At the ωB97X-D3(BJ) level, the gas-phase reaction Hf(CH3O)(MeCp)2(CH3) + SiH3NHSiH3 → Hf(N(SiH3)2)(CH3O)(MeCp)2 + CH4 (second reactant: a molecular model of an imide bridge; surface modeled: silicon nitride) shows a ΔZPVE from the separated reactants to the singlet TS of 2.0 kJ/mol.